{"formula": "Ag-Au-Sn compound AgAu4Sn", "sg": "C2/m", "xc": "WC", "remark": "doubtful: it includes the strain energy of another functional's geometry", "energy of mixing from Ag5Sn and Au5Sn in the C2/m structure [meV/atom]": -28.63}
{"formula": "CsKNa2Te2 (cesium potassium sodium telluride)", "sg": "P-3m1", "case": "(10-10) face, 9.3 Å film", "xc": "hybrid DFT (HSE06)", "ionization potential [eV]": 4.27}
{"formula": "Nb-Ga compound Nb2Ga", "sg": "I4/mmm", "xc": "PET-OMAD-S (machine-learned potential)", "volume [Å³/atom]": 16.8}
{"formula": "NbCl3I", "sg": "C2/m", "case": "Se on the Cl site (2-fold site), 1 in 18", "xc": "LC-ωPBE", "remark": "doubtful", "theoretical widest gap near the Fermi level [eV]": 5.878}
{"formula": "PbN2S2", "sg": "P212121", "case": "Cl on the S site (1-fold site), 1 in 16", "xc": "hybrid DFT (HSE06)", "remark": "doubtful: it includes the strain energy of another functional's geometry", "substitution energy [eV]": 1.29}
{"formula": "Sr-Mg compound Sr5Mg", "sg": "P-62m", "case": "(10-10) face, 18.2 Å film", "xc": "BLYP", "work function [eV]": 0.67}
{"formula": "Sr-Ni compound Sr2Ni3", "sg": "P-3m1", "case": "(10-10) face, 3.5 Å film", "xc": "HSE03", "density of states within about 0.2 eV of the Fermi level [states/eV per atom]": 0.521, "spin polarisation near the Fermi level [%]": 11.28, "largest spin moment on one atom [μB]": 0.911}
{"formula": "Zr2Pt4S6AsSe5", "sg": "P3m1", "case": "middle pair", "xc": "DFT (r2SCAN)", "remark": "doubtful: it includes the strain energy of another functional's geometry", "interaction energy of the pair (negative for attraction) [eV]": -0.224}